DFT results

Crystal & Space group & System & Functional & Remark & Result \\
\hline
Mo(110) with no preadsorbed species & - & band of the wag of H bonded to Mo and Si (the higher in wavenumber of 2 such; one mode per cell) at the reacting site before the step SiH2Cl* → SiH2* + Cl* (earlier: SiH2Cl2 dissociates at its bond to Cl), 1.1 nm² cell & r2SCAN+rVV10 & not checked against measurements & absolute IR intensity A per cell (E-field perpendicular to the surface) 3.6 km/mol \\
Hf0.5Zr0.5O2 (polar orthorhombic Pca2₁) doped with Mg on 3.12% of the cation sublattice and charge-balanced by vacancies on 1.56% of O sites & - & (001) film at +3% biaxial strain, one quasi-random Zr16Hf15MgO63 cell & r2SCAN+rVV10 & - & average polar anion displacement relative to the fluorite structure 0.228 angstrom \\
O vacancy in the vicinity of the a-SiO2/a-La2O3 interface & - & 6.0 Å into the amorphous SiO2 from interface 1, at a site bonded to 2 Si & DFT-r2SCAN & one site in one model; one charge is only metastable; the same calculation in HSE06 missed its lab check & thermodynamic transition level ε(+2/+1) relative to the valence band maximum of amorphous La2O3 -0.11 eV; thermodynamic transition level ε(+2/0) relative to the valence band maximum of amorphous La2O3 -0.38 eV; thermodynamic transition level ε(+1/0) relative to the valence band maximum of amorphous La2O3 -0.64 eV; thermodynamic transition level ε(0/-1) relative to the valence band maximum of amorphous La2O3 5.34 eV; thermodynamic transition level ε(0/-2) relative to the valence band maximum of amorphous La2O3 4.48 eV \\
FSG dielectric (SiOF) with [F] = 7 at.% (Si36F8O68) & - & reaction Si-F + H2S → Si-SH + HF of one molecule with one Si-F bond, at one 1.58 Å bond picked for a low transition state and for a low product, with the attacked Si bonded to 1 F and 3 O, and the leaving F to 1 Si, at the transition state & r2SCAN+rVV10 & the glass is a bond-switching model & Bader charge on the attacked Si atom 3.17 e; partial charge (Bader) on the leaving F -0.79 e; Bader charge on the S atom of the molecule -0.41 e; Bader charge q(H) of the transferred atom 0.43 e \\
In in place of one N atom 4.3 Å below the TiN(100) surface & - & - & rev-vdW-DF2 & this method missed its lab check on pure metals; run without spin, though it may be magnetic & substitutional formation energy of In on the N site, referenced to InH3(g) − 3/2 H2 for In and NH3(g) − 3/2 H2 for N 8.56 eV \\
an adatom of Cl on the S face on free-standing monolayer MoSSe (Janus 2H) & - & - & DFT-HSE06 & such sites, shapes and spins missed their lab check & vertical height of Cl above the outermost atomic layer of the monolayer, charge state 0 2.40 angstrom; Bader partial charge on the Cl atom, cell charge 0 -0.31 e; spin magnetic moment per supercell, charge state -1 0.0 Bohr magnetons; separation between the Cl atom and its closest neighbour, S, for q = -1 3.02 angstrom; vertical height of Cl above the outermost atomic layer of the monolayer, charge state -1 2.41 angstrom; Bader partial charge on the Cl atom, cell charge -1 -0.69 e \\
Si adatom on the Si termination of C11b-MoSi2(101) & - & ideal cut, lowest-energy termination & RPBE & the same calculation in r2SCAN missed its lab check on pure metals' adatoms; this ideal face wouldn't be stable in equilibrium & activation energy for migration along [010] 0.38 eV; migration barrier across [010] 0.54 eV \\
amorphous oxide of Ga and Zn in the atomic ratio 1:2 & - & O atom (bonded to 1 Ga and 3 Zn; to 1 Ga and 2 Zn without the defect; 3.74 Å from the defect) at interstitial H (charge +1; as a hydroxyl; nearest metals Ga at 2.4 Å, Zn at 2.5 Å, Zn at 2.6 Å, Zn at 2.8 Å and Ga at 2.9 Å) & LAK on r2SCAN geometries & such values missed their lab check; a learned potential made the glass; includes a lasting rearrangement of the glass & C_Q(¹⁷O) -2.75 MHz \\
gas-phase dissociative electron attachment e⁻ + Y(OH)(OiPr)2 → Y(OiPr)2 + OH⁻ & - & - & PBE0-D3(BJ)//ωB97X-D3(BJ) & not checked against measurements & thermochemical threshold at 0 K 3.46 eV \\
the reaction H2* → 2 H* on Ir(111) precovered with 7.8 NH per nm² & - & 1.03 nm² cell & harmonic transition-state theory on rev-vdW-DF2 & this method missed its lab check on clean surfaces' barriers; the layer rearranges into a lower form than its reference; the layer has a lower arrangement that the search missed; the barrier may be too high, as the path starts above the reactants' lowest state; counts from the reactant's rearranged layer; the top may be too high, as its layer is in a higher form than the reactant's; the saddle is mainly another motion than the bond's breaking & log10(k1/s⁻¹), forward step, T = 200 °C 6.1; log10(k1/s⁻¹), forward step, T = 300 °C 7.2; log10(k1/s⁻¹), forward step, T = 400 °C 8.0 \\
Ta2C & P-3m1, trigonal & Na diffusing interstitially & DFT-r2SCAN & not checked against measurements & migration barrier within the (001) plane 1.86 eV; upper bound on the barrier to 3D long-range migration, Em 4.54 eV; solution energy at the highest saddle point, relative to bulk Na 10.38 eV \\
Si dangling bond (backed by three O) with added O near the interface of nitrided SiO2 on Si(001) & - & 5.9 Å into the amorphous SiO2 from interface 1 & DFT-r2SCAN & one site in one model; the site was built around H, so may be tight; a lower structure may be missing; the passivant also bonds to other atoms; not checked against measurements & energy gain on capture of a free O atom (positive if bound) without change of the charge state -1 7.87 eV; binding energy referenced to a single O atom in vacuum (p-type limit with EF at the Si VBM, positive for exothermic binding) 6.33 eV; binding energy referenced to a single O atom in vacuum (Fermi level midway between the Si VBM and CBM, positive for exothermic binding) 6.71 eV; O binding energy with respect to the isolated atom, Fermi energy at the conduction-band edge of Si (positive if binding is favourable) 7.09 eV \\